homogeneous gas reaction SiCl4 + GeH3 → SiCl3 + GeH3Cl (abstraction route)
functional: transition-state theory with Eckart tunneling on ωB97M-V//ωB97X-D3(BJ)
log10 of the rate constant in cm³ molecule⁻¹ s⁻¹ (100 °C, high-pressure limit): -25.1
log10 of the rate constant in cm³ molecule⁻¹ s⁻¹ (200 °C, high-pressure limit): -22.4
log10 of the rate constant in cm³ molecule⁻¹ s⁻¹ (300 °C, high-pressure limit): -20.6
log10 of the rate constant in cm³ molecule⁻¹ s⁻¹ (400 °C, high-pressure limit): -19.4

interstitial oxygen near the HfO2/Si(001) heterointerface, 0.7 Å into the Si from interface 1, the upper (001) face of Si against HfO2, bonded to 2 Si at charge 0, bonded to 1 Hf + 2 Si at charge -2
functional: HISS
remark: one site in one model; one charge is only metastable; the same calculation in HSE06 missed its lab check
transition level above valence band of Si (0/-2): 1.79 eV

adsorbed Ru(CO)5 on Ru(0001) with preadsorbed H at 10.1 atoms/nm², simulation cell of 1.59 nm² in the surface plane
functional: rev-vdW-DF2
remark: this method missed its lab check on clean surfaces; a ligand is bound by another atom than usual; an adsorbed state may be short-lived; it may split as it lands; the search may have missed a lower arrangement of the layer
change in adsorption energy from the clean surface (positive if weaker): 0.53 eV

monolayer TaOI2 in the NbOI2 structure, energy-minimized from a polar starting model
functional: r2SCAN+rVV10
remark: not checked against measurements; it has no polar well
valence band maximum relative to the vacuum above (at X): -5.287 eV
conduction band minimum relative to the vacuum above (at Y): -4.050 eV

rutile SnO2 (P42/mnm), vacancy of Sn, net spin 0 μB at charge 0 and 1 μB at charge -1, in a metastable form at charge 0
functional: HISS
remark: the same atoms are lower as another defect
mass-weighted displacement ΔQ between the charge states (0/-1): 6.40 amu^½ Å
largest displacement of an atom between the charge states (0/-1): 1.01 Å

a 2-atom Mg cluster on Si(100)-(2×1), with one H on each dimer atom, lowest form found, unreacted with the surface
functional: HSE06+D3(BJ)//r2SCAN+rVV10
remark: the same calculation in r2SCAN+rVV10 missed its lab check; the intact adatom is only metastable
binding energy per atom against isolated adatoms (positive if bound): 0.12 eV
energy to detach one atom as an isolated adatom: 0.25 eV

W adatom on Zr(0001)
functional: RPBE
remark: the same calculation in r2SCAN+rVV10 missed its lab check on barriers; the program warned about an electronic state; functionals disagree on its spin; the slab's magnetism may be an artefact
hopping diffusion barrier in the easiest direction: 0.324 eV
barrier for exchange with a surface atom: 0.486 eV

ordered Mg0.125Zn0.875Se (F-43m), point defect Bi_Se, ordered alloy, 16e site, CN = 4 (Zn), mean bond 2.47 Å
functional: DD-RSH-CAM
remark: spin-orbit coupling matters here, and is left out; a charge may not be stable; this method missed its lab check
transition level above valence band (+3/+2): 0.21 eV
transition level below conduction band (+3/+2): 2.99 eV

(001)-oriented ferroelectric PbZr0.5Ti0.5O3 film (P4mm) sandwiched between short-circuited TiN(001) electrodes, 17 cation planes thick, ending in PbO, ordered alloy, rock-salt TiN strained to fit the film, abrupt single-domain model
functional: r2SCAN+rVV10
remark: not checked against measurements
mean out-of-plane polar cation-anion offset in the bulk: 0.42 Å

N substituting for O near the a-Al2O3/a-In3GaZn2O8 interface, interface 1, depth 0.1 Å into a-In3GaZn2O8, CN(Al) = 1, CN(Ga) = 1, CN(In) = 1
functional: HSE
remark: one site in one model; its depth differs with its charge
net spin moment (charge state +2): 1 μB
length of the N atom's shortest bond, to O (charge state +2): 1.312 Å
intrinsic atomic orbital (IAO) charge of the N atom (charge state +2): -0.29 e
largest Hirshfeld spin of one atom, on N (charge state +2): 0.57 μB

(101)-oriented alpha-cristobalite SiO2 with 4.9 Q3 Si-OH surface sites per nm², band of the O-H stretch of weakly hydrogen-bonded OH bonded to Si (the lower in wavenumber of 2 such; one mode per cell) at the reacting site after the step O-MoOCl3* + H → O-MoOCl2* + HCl (earlier: MoOCl4 binds at O-H and loses Cl as HCl), lateral cell size 1.6 nm²
functional: GGA-PBEsol
remark: the product may have lower forms
mean length of the stretching bonds: 0.984 Å

the reaction Al(CH3CH(CH2)CH3)3* → Al(CH3CH(CH2)CH3)2* + CH3CH(CH2)CH3* on Al/Ru-terminated RuAl(110)
functional: RPBE//rev-vdW-DF2
activation barrier from the adsorbed reactant: 0.10 eV
energy of the transition state relative to the gas-phase reactant: -0.04 eV

amorphous InGaZnO_x (In/Ga/Zn molar ratio 4/2/3), O atom (bonded to 2 In, 1 Ga and 1 Zn; to 1 In, 1 Ga and 1 Zn without the defect; 3.39 Å from the defect) at an O vacancy (charge 0; the missing O was bonded to 1 In, 1 Ga and 1 Zn; nearest metals Ga at 1.7 Å, Zn at 1.9 Å, In at 2.4 Å, Zn at 3.0 Å and Zn at 3.5 Å)
functional: LAK on r2SCAN geometries
remark: such values missed their lab check; a learned potential made the glass
quadrupole coupling C_Q of ¹⁷O: -2.18 MHz

amorphous InGaZnO_x (In/Ga/Zn molar ratio 1/3/6), O atom (neighbours Ga at 1.86 Å (which has 4 O), Ga at 1.88 Å (4 O), Zn at 2.02 Å (4 O), Zn at 2.18 Å (4 O); H at 2.25 Å; 2.25 Å from the defect) at interstitial H (charge -1; as H on metal; nearest metals Zn at 1.7 Å, Ga at 1.9 Å, Zn at 2.1 Å, Ga at 2.4 Å and Zn at 2.9 Å)
functional: LAK on r2SCAN geometries
remark: such values missed their lab check; a learned potential made the glass; usually not the lowest form at this charge
quadrupole coupling C_Q of ¹⁷O: 3.02 MHz
field-gradient asymmetry η: 0.37

diffusion of the O vacancy along the (101) twin boundary in monoclinic HfO2, charge 0
functional: DD-PBE0
remark: the same calculation in r2SCAN missed its lab check; not relaxed in its magnetic state; a lower path may exist
migration barrier (along [010]): 3.02 eV
migration barrier in the easiest direction minus the bulk's: 0.93 eV
migration barrier in the easiest direction minus the bulk's, plus the segregation energy: 0.12 eV

AlN, layered hexagonal, buckling suppressed by constraint, cation-site dopants Zn (16.7%) and Ge (16.7%), fully relaxed Al32Zn8Ge8N48 supercell, one special quasi-random structure
functional: r2SCAN+rVV10
remark: not checked against measurements
lattice constant a: 3.303 Å
lattice constant c: 4.304 Å

Ni2Si (Pnma), free-standing 0.47 nm diameter [100] nanowire, 8 atoms per repeat, as Ni5Si3, 300 K, current along the wire
functional: PBEsol on rescaled r2SCAN geometries
remark: not checked against measurements; functionals differ widely on its moments
ballistic conductance (Fermi level shifted by -0.2 eV): 2.27 G₀
ballistic conductance (Fermi level shifted by -0.1 eV): 1.86 G₀
ballistic conductance (Fermi level shifted by +0.1 eV): 1.54 G₀
ballistic conductance (Fermi level shifted by +0.2 eV): 2.21 G₀

bare (111)-oriented platinum surface, ordered monolayer of the alkyne C6H10 (R-C≡CH → RCC* + ½ H2, R = butyl), 2-molecule cell, 4.28 molecules/nm²
functional: BEEF-vdW on rev-vdW-DF2 geometries
remark: not checked against measurements; includes a rearrangement of the surface
reaction energy per molecule (from the uncoated surface and the gas, negative if favourable): -0.96 eV

ScAl intermetallic (Pm-3m), tin impurity atoms dissolved, element-rich limits at μ_i = μ_i(pure element) or where a vacancy formation energy reaches zero, other compounds neglected
functional: optB86b-vdW on r2SCAN geometries
remark: the same calculation in r2SCAN missed its lab check; this route is in doubt
equilibrium activation energy of diffusion by Al vacancies, from its most stable site (Sc-rich): 2.77 eV
equilibrium activation energy of diffusion by Al vacancies, from its most stable site (Al-rich): 3.72 eV

gas-phase ion-pair formation e⁻ + AlCl2(Me-amd) → AlCl2⁻ + Me-amd⁺ (rearranged) + e⁻, Me-amd: N,N'-dimethylacetamidinato
functional: CCSD(T)//ωB97X-D3(BJ)
remark: not checked against measurements
thermochemical threshold energy at 0 K: 11.28 eV

bixbyite In2O3 (Ia-3), N on O's site next to interstitial H, net spin 1 μB at charge +1 and 0 μB at charge 0, in a metastable form at charge 0
functional: HSE
remark: one charge is never the lowest (negative U); the host also self-traps holes; such barriers missed their lab check, and real ones can be far lower
classical capture barrier from the configuration-coordinate curves (hole capture at charge 0): 0.15 eV
Marcus capture barrier (hole capture at charge 0): 0.06 eV

amorphous InGaZnO4 with a low mass density of 5.24 g cm⁻³, H atom (neighbours Zn at 1.57 Å (which has 2 O), In at 2.09 Å (4 O); nearest O at 2.77 and 2.82 Å) at an O vacancy with one H 3.7 Å away (charge -1; as H on metal; the missing O was bonded to 1 In and 2 Zn; the metals nearest to the vacant site are In at 1.7 Å, Zn at 1.8 Å, Zn at 1.9 Å, Zn at 2.5 Å and Zn at 3.2 Å)
functional: LAK on r2SCAN geometries
remark: such values missed their lab check, which had only other elements; a learned potential made the glass; metals trap two of the electrons, and in HSE06 such forms are almost never as stable as charge +1
quadrupole coupling C_Q of ²H: 0.067 MHz
field-gradient asymmetry η: 0.26

heavily arsenic-doped InP (F-43m, 1.2×10²¹ dopant atoms/cm³ on 6.25% of the phosphorus sites), neutral dopants in a periodic supercell, lattice constants fixed at the undoped r2SCAN+rVV10 values, without SOC
functional: LAK on r2SCAN geometries
remark: the same calculation in HSE06 missed its lab check
calculated change in the band gap on doping (between the host-like band edges): -0.032 eV

N_O + F near the interface of amorphous SiO2 on amorphous InGaZnO4, distance from interface 1 into the amorphous InGaZnO4: 3.0 Å
functional: r²SCAN
remark: one site in one model; a metastable level in HSE06; the glass itself may hold the carrier; includes a wider rearrangement of the stack; an unsure charge correction; its depth differs with its charge; the same calculation in HSE06 missed its lab check
transition level above valence band of amorphous InGaZnO4 (+6/+5): 0.68 eV
transition level above valence band of amorphous InGaZnO4 (+3/+2): 1.05 eV
transition level above valence band of amorphous InGaZnO4 (+2/+1): 1.27 eV